DFT results

| Compound | Case | Method | Remark | Parent-crystal ΔE vs. bulk monoclinic (P21/c) [meV per cation] |
|---|---|---|---|---|
| Pca2_1 Hf0.5Zr0.5O2 (011) slab in vacuum (8 cation layers) | polar along c, alternating Hf/Zr cation planes, 37 Å² surface cell with 1 O per face exchanged for 2 F each, faces named after the polarization direction as cut | PBEsol on r2SCAN+rVV10 geometries | not checked against measurements | 55.2 |